Calculations on wurtzite beryllium telluride (P6$_{3}$mc) with full matrix elements in PBEsol, on HSE06's bands yield a hole mobility from full matrix elements of 760 cm²/(V s).

Calculations on LaNdO2(O2) (Cm) with DFT-r2SCAN yield a formation energy of -3.11 eV per atom.